When Zr(NEtMe)4 adsorbed on TiN(111), with a full layer of NH in the places of the next N (coverage 0.68 per nm², intact) is calculated with r²SCAN+rVV10 (remark: not checked against measurements; an idealized termination), the binding energy to the surface (negative if bound) is -0.98 eV.
When GaMe3 adsorbed on a free monolayer of WS2 (coverage 0.72 per nm², intact) is calculated with ωB97M-V//r²SCAN+rVV10 (remark: not checked against measurements), the binding energy to the surface (negative if bound) is -0.57 eV.
When the adsorption complex of cyclo[CH(SiH₃)CHCHCHCH] on the (011) plane of MnP-type RhSi terminated by Si atoms (b the shortest axis, c the longest) is calculated with r²SCAN+rVV10//rev-vdW-DF2 (remark: the same calculation in rev-vdW-DF2 missed its lab check; a pose with a barely broken bond is lower; some starts fell apart, so it may be short-lived), the ΔE_ads (negative for stable adsorption) is -2.10 eV and the formation energy relative to SiH₄(g), CH₄(g) and H₂(g) is 4.67 eV.
We ran HSE06-D3//r²SCAN+rVV10 on dicobalt hexacarbonyl tert-butylacetylene adsorbed on α-cristobalite SiO2(101) with 4.9 single silanols per nm² (coverage 0.61 per nm², intact) (remark: the same calculation in r2SCAN+rVV10 missed its lab check) and found that its binding energy to the surface (negative if bound) is -0.89 eV.
When adsorbed CO on Al-terminated RuAl(100) is calculated with RPBE//rev-vdW-DF2 (remark: the same calculation in rev-vdW-DF2 missed its lab check), the ΔE_ads (negative for stable adsorption) is -0.59 eV and the formation energy relative to CH₄(g), H₂O(g) and H₂(g) is 2.13 eV.
When Si₂Cl₆ adsorbed on Si(100)-(2×1) with one OH and one H per dimer, all OH on the same side of the row (coverage 0.85 per nm², intact) is calculated with rev-vdW-DF2//r²SCAN+rVV10 (remark: not checked against measurements), the binding energy to the surface (negative if bound) is -0.56 eV.
We ran r²SCAN+rVV10 on iPrOH adsorbed on hydroxylated α-Al2O3(0001), with 15.3 bridging OH per nm² (coverage 0.73 per nm², intact) (remark: not checked against measurements) and found that its binding energy to the surface (negative if bound) is -0.82 eV.
We ran HSE06-D3//r²SCAN+rVV10 on SiCl₄ on β-Si₃N₄(0001) (6.0 F/nm², 6.0 NH/nm²) (coverage 0.67 per nm², intact) (remark: not checked against measurements) and found that its binding energy to the surface (negative if bound) is -0.46 eV.
We ran RPBE//rev-vdW-DF2 on Si2H6 adsorbed on Si-terminated ZrSi2(021) (axes c < a < b) (remark: the same calculation in rev-vdW-DF2 missed its lab check; a pose with a barely broken bond is lower; some starts fell apart, so it may be short-lived) and found that its ΔE_ads (negative for stable adsorption) is 0.39 eV and its formation energy referenced to gas-phase SiH₄ and H₂ is 0.51 eV.
We ran RPBE//rev-vdW-DF2 on SiCl3I adsorbed on Si-terminated NbSi2(10-12) (remark: the same calculation in rev-vdW-DF2 missed its lab check) and found that its ΔE_ads (negative for stable adsorption) is 0.27 eV and its formation energy w.r.t. HCl(g) + SiH₄(g) + HI(g) + H₂(g) is -2.34 eV.
We ran rev-vdW-DF2//r²SCAN+rVV10 on W(CO)6 adsorbed on fluorinated monoclinic HfO2(001), with 7.6 bridging F per nm² (coverage 0.95 per nm², intact) (remark: not checked against measurements; one of several forms of this termination; the surface is metastable, as it has a lower form) and found that its binding energy to the surface (negative if bound) is -0.72 eV.
We ran rev-vdW-DF2 on WO₂/W(110) (remark: this method missed its lab check) and found that its ΔE_ads (negative for stable adsorption) is -6.42 eV and its formation energy E_f with respect to solid tungsten and gaseous H₂O and H₂ is -2.10 eV.